formula; symmetry; case; functional; remark; result
Sc2WC2Br; P-6m2; -; r2SCAN; -; net spin moment 0.00 Bohr magnetons per atom
MnFe3Al4; P4/mmm; (103) surface; r2SCAN; -; surface energy per unit area 1.72 J m⁻²
Sr11Ta3O18; C2/c; -; r2SCANh; -; enthalpy of formation -3.12 eV/atom
Ca7Ag16CdTe16; P2/m; -; r2SCAN, without spin-orbit coupling, over all directions; -; m_e* 0.42 mₑ
KAlTe2; Fdd2; -; HSE06; -; "calculated smallest direct band-gap energy E_g,dir 3.04 eV; calculated E_g^SOC 2.89 eV"
MgTaN2; I41/amd; (100) face; r2SCAN; -; work function Φ 2.22 eV
CuGe10SbTe12; P-3m1; -; r2SCAN+D4; -; enthalpy of formation -0.01 eV/atom
Pr2CuTaO6; P21/c; -; r2SCAN; -; "theoretical density 7.73 g cm⁻³; E_compound − E_competing phases 92 meV atom⁻¹"
Li2VF6; R-3; -; r2SCAN+rVV10; the magnetic order is undecided; net spin moment 0.11 Bohr magnetons per atom
KTaSeS; P63mc; no spin; r2SCAN+rVV10; -; "theoretical density 6.59 g cm⁻³; crystal binding energy relative to isolated atoms 4.98 eV/atom"
LaScW2N6; C2/c; (22-1) face; r2SCAN; -; surface energy per unit area 1.13 J m⁻²
MnFeNi4Rh2; P4mm; -; r2SCAN; -; atomic volume 12.2 Å³ per atom